First-principles data

SnGeSi$_2$O$_8$ in P2/m, (001) biaxial strain, ε$_∥$ = +1.5%, ε$_⊥$ = 0 by PBEsol -> CBM effective mass 0.27 m_0
MgZnO2 in Pm, -1% biaxial strain in the (010) plane by GLLB-SC -> CBM effective mass 0.36 m_0
indium gallium aluminum oxide In$_2$GaAlO$_6$ in P$\bar{6}$m2, ε_[0001] = +1.6%, uniaxial by optB88-vdW -> CBM effective mass 0.23 m_0
indium gallium aluminum nitride In$_2$GaAl$_3$N$_6$ in Cm, (001) biaxial strain, ε$_∥$ = -2.25%, ε$_⊥$ = 0 by PBEsol -> CBM effective mass 0.22 m_0